Calculated properties

Q: What does DFT (r2SCAN) give for Sn on Al sites at the (211) twin boundary in θ-CuAl2 (most energetically favourable site, 1 impurity atom per 0.74 nm²)?
A: The nearest Cu neighbour distance from the Sn solute is 2.60 Å, the nearest Al neighbour distance from the Sn solute is 2.81 Å, the Bader charge of the Sn solute is -0.43 e and the site volume of the Sn solute from Voronoi tessellation is 18.0 Å³.

Q: What does r2SCAN+rVV10 give for Sn solute at the Cu(111)∥BLG coincidence-lattice interface (most stable site, one solute atom per 0.66 nm², matched at 12:13 surface cells, rotated by 16.1°, graphene strained by -1.5% and -1.5%) (remark: an idealized interface, with no sites tried inside the graphene)?
A: The nearest Cu neighbour distance from the Sn solute is 2.60 Å, the nearest C neighbour distance from the Sn solute is 3.11 Å, the Bader charge of the Sn solute is 0.29 e, the Hirshfeld spin moment of the Sn solute is 0.00 μ_B and the site volume of the Sn solute from Voronoi tessellation is 16.3 Å³.